First-principles data

- amorphous InGaZnO4, Ga atom (bonded to 4 O; 2.56 Å from the defect) at an O vacancy holding two H (charge 0; as two H on metals; the missing O was bonded to 2 In, 1 Ga and 1 Zn; nearest metals In at 2.1 Å, Zn at 2.2 Å, Ga at 2.3 Å, In at 2.6 Å and Zn at 3.0 Å): DFT-r2SCAN (remark: not checked against measurements; a learned potential made the glass; with the core hole its sign may differ) initial-state ΔBE(Ga 1s) vs. the Ga mean in the defect-free film -0.05 eV, ΔEB(Ga 1s, initial state) with respect to the same site in the defect-free cell 0.01 eV